HSE06 run on tetragonal Fr2AuScBr2Cl4 in I4/mmm, tetragonal finished: theoretical smallest direct gap = 3.920 eV
r2SCAN run on chalcopyrite BeSnAs2 finished: stiffness matrix element C33 = 113.3 GPa, stiffness matrix element C44 = 56.69 GPa, ν_VRH = 0.223, longitudinal acoustic velocity (polycrystalline average) = 5.015 km/s, v_t (polycrystal) = 2.995 km/s, θ_D from elastic constants = 350.8 K
HSE06 run on Co3CuAl2 in P4mm (remark: doubtful: the cell isn't fully relaxed) finished: net magnetic moment μ = 0.9 μB/atom
r2SCAN run on YNiAuZn in R3m finished: unit-cell edge length a = 4.277 Å, c = 13.87 Å, density ρ = 9.295 g/cc, mean nearest-neighbour distance = 2.614 Å, minimum first-shell distance around Ni = 2.476 Å, maximum first-shell bond length around nickel = 3.039 Å
PBEsol run on CdGa2O4 in Fd-3m, on the lattice of CdIn2O4 (remark: doubtful) finished: static ε_r = 26
LDA run on GaAl2BP4 in Amm2 finished: average volume per atom = 18 Å³ per atom
B3PW91 run on tetragonal Rb2ZrClI4Br in I4mm, tetragonal finished: average volume per atom = 43 Å³ per atom
PBEsol run on triclinic BeAl2Te3Se in P1, triclinic, +3% uniaxial strain along [100] finished: theoretical smallest direct gap = 1.548 eV
r2SCAN run on infinite-layer SrCuO2 in P4/mmm, +1.6% biaxial strain in the (001) plane, other dimensions held finished: density of states within about 0.2 eV of the Fermi energy = 0.182 states/eV per atom, average v_F = 6.710 10⁵ m/s, strain energy = 7.927 meV atom⁻¹, average in-plane stress (tensile positive) = 5.793 GPa
PET-MAD-S 1.6 (machine-learned potential) run on orthorhombic Cs3AgF4 in Immm, orthorhombic finished: formation enthalpy = -2.4 eV per atom
PBEsol run on rhombohedral Zn3Al2S5Se in R3, rhombohedral, -1.5% biaxial strain in the (0001) plane, other dimensions held (remark: without LO-TO splitting) finished: highest-frequency Γ mode without LO–TO splitting = 437 1/cm
PBEsol run on hexagonal Au3Ag2In in P-6m2, hexagonal finished: unit-cell edge length a = 2.964 Å, c = 13.97 Å, density ρ = 14.39 g/cc, mean nearest-neighbour distance = 2.871 Å